{"formula": "c-boron nitride", "case": "carbon–carbon complex (C_B–C_B), charge -1, spin 1/2, about C1 symmetry, nucleus: B with 4 N at 1.55 to 1.61 Å, 2.65 Å from the atom with the most spin", "xc": "DD-PBE0 on HSE06 geometries", "remark": "this charge is never the stable one; the sign means little, as η is near 1", "boron-11 quadrupole coupling constant (QCC) [MHz]": 0.48}